First-principles data

* aqueous equilibrium [VO$_{2}$(OH)$_{2}$]⁻ + C$_{6}$H$_{6}$O$_{2}$ ⇌ [VO(C$_{6}$H$_{4}$O$_{2}$)(OH)$_{2}$(H$_{2}$O)]⁻, ligand, in any protonation state: catecholate: r²SCAN-D4/SMD//B3LYP-D4 with no outer waters (remark: not checked against measurements, and ωB97M-V/SMD's mean absolute error on binding constants is 9.3 log units) log K value for the reaction at 25 °C 0.0